Q: What does hybrid DFT (HSE06) give for tetragonal InAg₈ (I4/mmm) (remark: doubtful: it includes the strain energy of another functional's geometry)?
A: The energy of formation is -0.03 eV/atom.

Task: estimate the MACE-MPA-0 (machine-learned potential) result for CeRuAsO (P4/nmm).
Answer: energy of formation -1.95 eV/atom

Task: estimate the DFT (PBEsol) result for Ga6P5As (P31m).
Answer: energy of formation -0.38 eV/atom

Task: estimate the MACE-MPA-0 (machine-learned potential) result for orthorhombic Co₂Fe₂Mn (Fmmm).
Answer: energy of formation 0.07 eV/atom

Q: What does DFT (PBEsol) give for orthorhombic PtCo₅MoTa (Amm2)?
A: The energy of formation is -0.24 eV/atom.

Q: What does GAM give for orthorhombic Co₂Rh₂Mo₃Ta (Fmm2)?
A: The energy of formation is 0.01 eV/atom.

Task: estimate the PET-MAD-S 1.6 (machine-learned potential) result for triclinic Al₂Rb₂Se₃S (P1).
Answer: energy of formation -1.41 eV/atom

Q: What does PET-MAD-S 1.6 (machine-learned potential) give for tetragonal Cu₂Pd₅Ti (I4/mmm)?
A: The energy of formation is -0.42 eV/atom.